Simulation summary

Crystal	Symmetry	Method	Remark	Result
Sn5S2Se4Te4	P3m1	r²SCAN+rVV10	-	ΔH_f -0.3 eV atom⁻¹
ZrRuFeSi	F-43m	PBEsol	-	cell volume per atom 14 Å³/atom
GeZr3O8	P-4m2	PBEsol	doubtful	direction-averaged optical dielectric constant 6.036; mean long-wavelength refractive index 2.457
Cd6PbZn3S2Te8	P1	r2SCAN	-	calculated VBM–CBM gap 1.0 eV
OsLiF6	R-3	BEEF-vdW	-	net magnetization 0.4 μ_B/atom
Al3Au2In2Sb7	R3m	r2SCAN	-	electronic DOS in a window of about ±0.4 eV centered on the Fermi energy 0.261 states/eV per atom
IrNiCuAl	P4mm	PBEsol	-	ΔH_f -0.2 eV atom⁻¹
AuAg9	P4/m	PBEsol	-	electronic DOS in a window of about ±0.2 eV centered on the Fermi energy 0.256 states/eV per atom
Na3ScCl6	R-3	PBEsol	-	cell volume per atom 25 Å³/atom
HfPtO4	I41md	PBEsol	-	elastic stiffness coefficient c13 205.6 GPa; elastic stiffness coefficient c33 394.8 GPa; elastic stiffness coefficient c44 87.03 GPa; ν (Hill average) 0.347; polycrystalline longitudinal sound velocity 5.796 km s⁻¹; aggregate shear-wave velocity V_S 2.807 km s⁻¹
PbGeGa2F10	C2	PBEsol	-	cell volume per atom 15 Å³/atom
TiB3	R-3m	RPA@r²SCAN	-	ΔH_f -0.5 eV atom⁻¹